Simulation summary

crystal & case & theory & remark & core-level Si 2p binding-energy shift (relative to the same atom without the defect) [eV] \\
\hline
nitrided Si(110)/SiO$_2$ stack & Si atom (bonded to 3 Si at 2.34 to 2.37 Å; 0.0 Å from the defect's centre; 0.4 Å into the Si from the interface) at a Si dangling bond (backed by three Si, a centre of the Pb family) (charge -1; 0.4 Å into the Si from the interface) in a stack & HSE06 ΔSCF & atoms' shifts narrowly missed their lab check; one small model of the interface; the frozen core made Si's shifts 12% too large in test molecules & -1.55 \\